With PBEsol ΔSCF on r2SCAN+rVV10 geometries, we obtain for an O atom (bonded to Mo, and to Cu of the surface) of intact adsorbed MoO2Cl2 on bare Cu(100) (coverage 0.99 per nm²) (remark: its lab check passed, but had no case like this; at best metastable, as a reacted form is lower) an O 1s core-level binding energy relative to EF (calibrated against one experimental peak) of 530.56 eV.
Calculations on a surface O atom (bonded to H and 2 La, and to Al of the adsorbate; 0.2 Å above the adsorbate-free surface's top heavy atom) beside the adsorbed product of the step O-AlCl2* + H2O → O-AlCl(OH)* + HCl (earlier: AlCl3 monomer binds at O-H and loses Cl as HCl) on hydroxylated (0001) slab of hexagonal La2O3 (OH coverage: 10.0 nm⁻²) (surface coverage 0.83 nm⁻²) with r2SCAN ΔSCF on r2SCAN+rVV10 geometries (remark: its lab check passed, but had no case like this; one of several forms of this termination; the surface is metastable, as it has a lower form; the product may have lower forms; a little less sure, as it converged slowly) yield an EB(O 1s) (adsorbate-free surface E_vac = 0, calibrated to one experimental line) of 535.76 eV.
With HSE06 ΔSCF on r2SCAN+rVV10 geometries, we obtain for a surface O atom (bonded to 3 Hf, and to Si of the adsorbate; 0.5 Å below the adsorbate-free surface's top heavy atom) beside intact adsorbed SiH2(NHtBu)2 on pristine monoclinic HfO2(-111) (surface coverage 0.76 nm⁻²) (remark: its lab check passed, but had no case like this; at best metastable, as a reacted form is lower) an EB(O 1s) (adsorbate-free surface E_vac = 0, calibrated to one experimental line) of 536.26 eV and a XPS chemical shift of O 1s from the substrate component of 0.78 eV.
With PBEsol ΔSCF on r2SCAN+rVV10 geometries, we obtain for a surface O atom (bonded to 2 Al, and to Si of the adsorbate; 1.9 Å below the adsorbate-free surface's top heavy atom) beside reacted SiHCl3 (split into Cl2HSi (on O) and Cl (on Al)) on Al2O3 (amorphous, 7.2 surface F per nm²) (surface coverage 0.90 nm⁻²) (remark: its lab check passed, but had no case like this; one small patch, and a learned potential made the glass; the surface is metastable, as it has a lower form; other products may be lower) an EB(O 1s) (adsorbate-free surface E_vac = 0, calibrated to one experimental line) of 538.62 eV and a XPS chemical shift of O 1s from the substrate component of 0.88 eV.
Calculations on an O atom (in a molecule with no bond to the surface; bonded to C and Si; accepting an H bond from O; one of 3 alike) of intact adsorbed Si(nPr)(OMe)3 on OH-terminated α-cristobalite SiO2(101) bearing 4.9 single Si–OH groups per square nanometer (surface coverage 0.61 nm⁻²) with PBEsol ΔSCF on r2SCAN+rVV10 geometries (remark: its lab check passed, but had no case like this) yield an EB(O 1s) (adsorbate-free surface E_vac = 0, calibrated to one experimental line) of 538.60 eV and a XPS chemical shift of O 1s from the substrate component of 0.66 eV.
With r2SCAN ΔSCF on r2SCAN+rVV10 geometries, we obtain for a surface O atom (bonded to 3 Zr, and to Si of the adsorbate; 0.6 Å below the adsorbate-free surface's top heavy atom) beside intact adsorbed Si2Cl6 on surface-hydroxylated m-ZrO2(-111) (4.5 OH_br/nm²) (surface coverage 0.75 nm⁻²) (remark: its lab check passed, but had no case like this; partly dissociated, with a bond stretched by over 18%; a bond of the surface opens) an EB(O 1s) (adsorbate-free surface E_vac = 0, calibrated to one experimental line) of 535.54 eV, a XPS chemical shift of O 1s from the substrate component of 0.88 eV, an initial-state contribution to the O 1s core-level shift relative to the substrate peak of 0.55 eV and a final-state contribution to the O 1s core-level shift relative to the substrate peak of 0.33 eV.
Calculations on an O atom (bonded to 3 Ta of the surface) of reacted OH (split into O (on Ta) and H (on Ta)) on clean Ta(110) surface (surface coverage 0.81 nm⁻²) with PBEsol ΔSCF on r2SCAN+rVV10 geometries (remark: other products may be lower) yield an O 1s core-level binding energy relative to EF (calibrated against one experimental peak) of 530.74 eV.
Calculations on an O atom (bonded to 2 Hf at 1.97 to 2.12 Å and 1 La at 2.25 Å; bonded to the added La; 4.4 Å into the monoclinic HfO2(010) from the electrode's outer plane) at La on Hf's site (2.8 Å into the monoclinic HfO2(010) from the electrode's outer plane) in a stack of monoclinic HfO2(010) between TiN(001) electrodes with 3.7 more O per nm² with LAK ΔSCF on r2SCAN geometries (remark: atoms' shifts narrowly missed their lab check; one small model of the interface; the oxide's binding energies are probably too high) yield a Fermi-level-referenced O 1s binding energy (calibrated with one measured line) of 530.06 eV.
Calculations on an O atom (bonded to Ru; one of 3 alike) of intact adsorbed RuO4 on fluorinated wurtzite ZnO(10-10), with 11.9 F per nm² (coverage 0.75 per nm²) with PBEsol ΔSCF on r2SCAN+rVV10 geometries (remark: its lab check passed, but had no case like this; the surface is metastable, as it has a lower form; less sure, as electrons probably drifted into a level that the hole pulls down) yield an EB(O 1s) (adsorbate-free surface E_vac = 0, calibrated to one experimental line) of 538.00 eV and a XPS chemical shift of O 1s from the substrate component of 0.81 eV.
With PBEsol ΔSCF on r2SCAN+rVV10 geometries, we obtain for a surface O atom (bonded to Ge, and to Ti of the adsorbate; level with the adsorbate-free surface's top heavy atom) beside the adsorbed product of the step O-H* + Ti(NMe2)4 → O-Ti(NMe2)3* + HNMe2 on Ge(100)-(2×1) slab with one OH at the same end of every dimer in a row and one H at the opposite end (surface coverage 0.78 nm⁻²) (remark: its lab check passed, but had no case like this; the product may have lower forms) an EB(O 1s) (adsorbate-free surface E_vac = 0, calibrated to one experimental line) of 534.83 eV.
With HSE06 ΔSCF on r2SCAN+rVV10 geometries, we obtain for a surface O atom (bonded to 2 Ga, and to Ga of the adsorbate; 1.7 Å below the adsorbate-free surface's top heavy atom; one of 2 alike) beside the adsorbed product of the step O-H* + O-GaEt2* → (O)2GaEt* + C2H6 (earlier: GaEt3 binds at O-H and loses Et as C2H6) on hydroxylated β-Ga2O3(010) (5.8 terminal OH/nm², 5.8 bridging OH/nm²) (surface coverage 0.73 nm⁻²) (remark: its lab check passed, but had no case like this; the product may have lower forms) an EB(O 1s) (adsorbate-free surface E_vac = 0, calibrated to one experimental line) of 535.63 eV and a XPS chemical shift of O 1s from the substrate component of -0.12 eV.
With LAK ΔSCF on r2SCAN geometries, we obtain for an O atom (bonded to 2 Al at 1.81 to 1.84 Å and 1 Mo at 2.16 Å; 2.7 Å from the defect's centre; 1.9 Å into the amorphous Al2O3 from the electrode's outer plane) at interstitial O (1.1 Å outside the electrode's outer plane) in a stack of amorphous Al2O3 between Mo(110) electrodes with 6.2 more O per nm² (remark: atoms' shifts narrowly missed their lab check; one small model of the interface; the stack has a lower, rebuilt form; the oxide's binding energies are probably too high) a Fermi-level-referenced O 1s binding energy (calibrated with one measured line) of 530.38 eV.
Calculations on a surface O atom (bonded to 3 Ir, and to Ge of the adsorbate; 0.1 Å above the adsorbate-free surface's top heavy atom) beside intact adsorbed GeCl4 on (2×2) phase of fcc-site O on Ir(111) at 1/4 ML coverage (surface coverage 0.98 nm⁻²) with r2SCAN ΔSCF on r2SCAN+rVV10 geometries (remark: its lab check passed, but had no case like this; at best metastable, as a reacted form is lower) yield an O 1s core-level binding energy relative to EF (calibrated against one experimental peak) of 530.64 eV.
With r2SCAN ΔSCF on r2SCAN+rVV10 geometries, we obtain for an O atom (in C3NiO3; bonded to C; one of 3 alike) of the adsorbed product of the step Ni(CO)4 → Ni(CO)3* + CO on β-Si3N4(0001) with 6.0 NH2 and 6.0 NH per nm² (coverage 0.67 per nm²) (remark: its lab check passed, but had no case like this; the product may have lower forms; less sure, as electrons probably drifted into a level that the hole pulls down) an EB(O 1s) (adsorbate-free surface E_vac = 0, calibrated to one experimental line) of 537.52 eV.
With HSE06 ΔSCF on r2SCAN+rVV10 geometries, we obtain for a surface O atom (bonded to Ga, and to Sn of the adsorbate; 0.7 Å above the adsorbate-free surface's top heavy atom) beside the adsorbed product of the step O-H* + O-Sn(NMe2)3* → (O)2Sn(NMe2)2* + HNMe2 (earlier: Sn(NMe2)4 binds at O-H and loses NMe2 as HNMe2) on amorphous InGaZnO4 surface with OH at an areal density of 6.9 nm⁻² (surface coverage 0.86 nm⁻²) (remark: its lab check passed, but had no case like this; one small patch, and a learned potential made the glass; the surface is metastable, as it has a lower form; the product may have lower forms) an EB(O 1s) (adsorbate-free surface E_vac = 0, calibrated to one experimental line) of 534.68 eV and a XPS chemical shift of O 1s from the substrate component of 0.15 eV.
With PBEsol ΔSCF on r2SCAN+rVV10 geometries, we obtain for a surface O atom (bonded to Ti, and to Ti of the adsorbate; 0.1 Å below the adsorbate-free surface's top heavy atom; one of 2 alike) beside the adsorbed product of the step O-H* + O-Ti(NEt2)3* → (O)2Ti(NEt2)2* + HNEt2 (earlier: Ti(NEt2)4 binds at O-H and loses NEt2 as HNEt2) on hydroxylated anatase TiO2(001) slab with 4.7 terminally bound OH per nm² of surface (surface coverage 0.78 nm⁻²) (remark: its lab check passed, but had no case like this; the real surface's full reconstruction is left out; the product may have lower forms) an EB(O 1s) (adsorbate-free surface E_vac = 0, calibrated to one experimental line) of 535.75 eV and a XPS chemical shift of O 1s from the substrate component of 0.07 eV.